First-principles data

Within a collision-limit estimate on ωB97M-V//PBE0-D3(BJ), the gas-phase reaction InMe2(O2CH) → InMe2 + O2CH (remark: not checked against measurements) is found to have a log10 of an upper bound on the high-pressure rate constant in s⁻¹ (200 °C) of -31.3, a log10 of an upper bound on the high-pressure rate constant in s⁻¹ (300 °C) of -22.5 and a log10 of an upper bound on the high-pressure rate constant in s⁻¹ (400 °C) of -16.2.
An In atom (bonded to 4 O at 2.01 to 2.10 Å) in low-density a-InGaZnO4 (ρ = 4.75 g/cm³) (defect-free, quenched sample 8) was studied in LAK on r²SCAN geometries (remark: such values missed their lab check, which had only other elements; a learned potential made the glass), where its quadrupole coupling C_Q of ¹¹⁵In equals -113 MHz.